Calculated properties

| formula | symmetry | system | method | shear modulus [GPa] | Young's modulus [GPa] |
|---|---|---|---|---|---|
| OsRu$_2$V$_5$ | I4/mmm | - | r²SCAN+rVV10 | 124 | 323 |
| KPt2Se3 | R-3m | - | r²SCAN | 16 | 40 |
| RhLa$_3$Se$_2$ | Immm | - | r²SCAN | 28 | 74 |
| VLiO$_3$ | R3c | - | r²SCAN | 46 | 121 |
| filled skutterudite Fe$_4$SrSb$_{12}$ | - | no spin | r²SCAN | 52 | 131 |
| AlGa$_5$Ti$_4$ | P4/m | - | r²SCAN | 82 | 200 |
| hexagonal perovskite NiBaO3 | - | - | r²SCAN+U | 30 | 81 |
| pilsenite (Bi$_4$Te$_3$) | - | - | PBEsol | 26 | 64 |
| GaAu$_3$Na$_4$ | I4/mcm | - | r²SCAN | 14 | 38 |
| LiScVO4 | Imma | - | r²SCAN | 73 | 181 |
| PtHf$_3$N | Pnma | - | r²SCAN | 74 | 197 |
| ZnRu | P4/nmm | - | r²SCAN | 87 | 224 |
| ZnCd$_2$Se$_2$S | Imm2 | - | r²SCAN | 20 | 53 |
| Sr$_3$P$_4$ | Fdd2 | - | r²SCAN+rVV10 | 30 | 75 |
| GaFeBi$_2$O$_6$ | P1 | - | r²SCAN+U | 46 | 116 |
| Al$_2$MnCr$_3$ | P4/mmm | - | r²SCAN | 97 | 216 |
| Bi$_4$CaO$_9$ | Cmc2$_1$ | - | r²SCAN+rVV10 | 55 | 132 |
| VNb$_2$B$_6$ | P6/mmm | - | r²SCAN+rVV10 | 227 | 544 |
| CuSrNa | P$\bar{3}$m1 | - | r²SCAN | 6 | 16 |
| Hf3CS3 | P21/m | - | r²SCAN+rVV10 | 78 | 188 |
| TiMn | Pm-3m | - | r²SCAN | 53 | 133 |
| hexagonal Al3 Rh1 Tb2 | P63/mmc | - | r²SCAN | 63 | 156 |
| Co$_2$YB$_2$C | I4/mmm | - | PBEsol | 74 | 199 |
| Ti$_2$YO$_5$ | Pmn2$_1$ | - | r²SCAN+U | 51 | 131 |